Computed values

## TiBr$_4$ adsorbed on clean cubic TaN(100) (distorted), adsorbed without dissociation, 0.65/nm²
vdW-DF2 results
remark: the thin slab distorts; the surface is metastable, as it has a lower form
shortest bond from adsorbate Ti to surface Ta: 2.90 Å